crystal, symmetry, system, method, mean electron mass [electron masses]
forsterite (dimagnesium silicate), "Pnma, orthorhombic", at a pressure of 5 GPa, r2SCAN, 0.43
In2Ga6Te3Se5, "P3m1, trigonal", at a pressure of 0.5 GPa, r2SCAN+D3(BJ), 0.13